Calculated properties

At the r²SCAN level, skutterudite CoSb₃ (at p = 1.5 GPa) (remark: without LO-TO splitting) shows a top optical phonon of 276 cm-1. Experimentally, CoSb3 (skutterudite, Im-3) at ambient pressure has a highest zone-centre phonon of 275 cm⁻¹ (highest infrared-active F_u mode, far-infrared spectroscopy). At the rVV10 level, VMoNbS₆ (Cm) (under biaxial strain of +2% in the (001) plane) shows a density of states within about 0.2 eV of the Fermi level of 0.518 states/eV per atom, an energy relative to the unstrained cell of 10.29 meV/atom and a mean in-plane stress, positive in tension of 4.056 GPa. According to r²SCAN, Ta₃Ti₃Ge₂Si (P6̄2m) has a calculated band gap of 0.00 eV. At the r²SCAN level, Ga₇N₂P₂As₃ (R3m) (under biaxial strain of -0.75% in the (0001) plane) shows an energy relative to the unstrained cell of 1.254 meV/atom and a mean in-plane stress, positive in tension of -1.477 GPa. According to r²SCAN, SrPtSn₃ (Fmm2) has a volume of 26.3 Å³/atom. According to GGA-PBEsol, Ti3Mg2 (R-3m) (-2.4% biaxial strain in the (0001) plane, other dimensions held) has a density of states within about 0.2 eV of the Fermi level of 1.251 states/eV per atom, a spin polarisation near the Fermi level of 0.26 %, a largest spin moment on one atom of 0.725 μB, an energy relative to the unstrained cell of 12.82 meV/atom and a mean in-plane stress, positive in tension of -4.989 GPa. At the rVV10 level, SnCl₃ (C2/m) (at p = 2 GPa) (remark: doubtful: the cells may differ in a second way, such as a distortion that only some of them made, so their differences needn't come from the stated change; without LO-TO splitting) shows a top optical phonon of 361 cm-1. According to HSE, V₆Mo₃Ti₂Cr (Immm) has an energy of formation of 0.06 eV/atom. According to GGA-PBEsol, HfNbCSi (Pmn2₁) has a density of 8.776 g/cm³, a mean distance to the nearest neighbour of 2.292 Å, a lattice constant a of 3.090 Å, a lattice constant b of 6.983 Å, a lattice constant c of 5.463 Å and a mean distance from the Nb site to its 6 nearest neighbours of 2.447 Å. At the DD-RSH-CAM level, In₂H₂O₂SeS (Pm) shows a calculated smallest direct gap of 2.619 eV. At the PBEsol+SOC level, FePd₂Cu (P4/mmm) (ε_[001] = -0.75%, uniaxial) shows a density of states within about 0.2 eV of the Fermi level of 0.720 states/eV per atom, a largest spin moment on one atom of 3.025 μB and a largest orbital moment on one atom, in size of 0.074 μB. At the GGA-PBEsol level, HfSe₂ (P2₁/c) shows an energy of formation of -1.21 eV/atom. According to QSGW, In₂GaP₃ (P3m1) has a calculated smallest direct gap of 1.712 eV. At the HSE level, Gd₃YIr₆Ga₂ (R3m) shows an energy of formation of -0.89 eV/atom. At the GGA-PBEsol level, RhIn₂ (P4/mmm) (lattice parameters set to CoIn₂ values) shows a resistivity times mean free path, ρλ (in the basal plane) of 7.995 10⁻¹⁶ Ω m² and a resistivity times mean free path, ρλ (along c) of 19.36 10⁻¹⁶ Ω m². According to GGA-PBEsol, Pt6SnPb5 (R32) has a volume of 21.6 Å³/atom. According to HSE12s, Si₅C₃ (R3m) (under uniaxial strain of +2% in the [0001] direction, other dimensions fixed) has a density of states within about 0.2 eV of the Fermi level of 0.156 states/eV per atom. According to HSE, CuAl2-type In₂Cu (remark: without LO-TO splitting) has a top optical phonon of 168 cm-1. According to HSEsol, Y2PdNiAl4 (Amm2) has a density of states within about 0.2 eV of the Fermi level of 0.342 states/eV per atom. According to r²SCAN, BeZn₄S₅ (I4̄m2) (remark: without LO-TO splitting) has a top optical phonon of 563 cm-1. According to r²SCAN, Nb4Ni4Si3Ge (I4mm) has a density of 7.726 g/cm³, a mean distance to the nearest neighbour of 2.419 Å, a lattice constant a of 5.046 Å, a lattice constant c of 12.89 Å, a mean distance from Si to its 4 nearest neighbours of 2.299 Å and a mean distance from Ge to its 4 nearest neighbours of 2.358 Å. At the HSE12 level, ordered In₀.₆Al₀.₄As₀.₂Sb₀.₈ (R3m) shows a volume of 31.1 Å³/atom. According to HSE, W₂Ir₃Zn (P4/mmm) has a density of states within about 0.2 eV of the Fermi level of 0.345 states/eV per atom. According to MACE-MPA-0 (machine-learned potential), YAgSSe (Cmm2) (remark: without LO-TO splitting) has a top optical phonon of 274 cm-1.